DFT results

SrUAu6Si2 (P4mm) | PBE | magnetization M: 0.00 μB/atom
Na2GeRuO6 (C2/c) | r2SCAN | magnetization M: 0.00 μB/atom
FeAu(CN)₂ (R3m, rhombohedral) | r2SCAN | magnetization M: 0.50 μB/atom
MoCoB (Pnma) | PBE | magnetization M: 0.00 μB/atom
MgAgSb (P4/mmm, tetragonal) | r2SCAN | magnetization M: 0.00 μB/atom
Li₃NbO₄ (P3₁21, trigonal) | r2SCAN | magnetization M: 0.00 μB/atom
La₆Mg₇Ag₅ (P6̄2m, hexagonal) | r2SCAN | magnetization M: 0.00 μB/atom
TaWRe (P4mm, tetragonal) | r2SCAN | magnetization M: 0.00 μB/atom